Simulation summary

Compound; Symmetry; Case; Method; Volume [Å3/atom]
AuAl; Pnma; -; r2SCAN+rVV10; 17
La₅DyAl₂; Amm2, orthorhombic; -; PBEsol; 29
Nd3CuGeO7; P63; -; r2SCAN; 13
LiMgGa; P6̄2m, hexagonal; -; r2SCAN; 18
ScOCl (scandium oxychloride); P4/nmm, tetragonal; -; r2SCAN; 17
Na₂PtH₅; P4/mmm, tetragonal; -; r2SCAN; 12
(HF)₃(NF₃); R3, rhombohedral; -; r2SCAN+D4; 11
CsRbBr5Cl; P21/m; no spin; r2SCAN+rVV10; 35